Simulation summary

r2SCAN+rVV10 predicts that a C atom (bonded to 3 H and Al; C-Al 1.95 Å) of intact adsorbed AlMe2Cl on amorphous HfO2 with 6.7 OH per nm² (coverage 0.84 per nm²) (remark: one small patch, and a learned potential made the glass) has a shortest C–H bond of 1.09 Å, a maximum C–H bond length of 1.10 Å and a vertical offset Δz from the highest non-H atom of the pre-adsorption surface of 1.9 Å.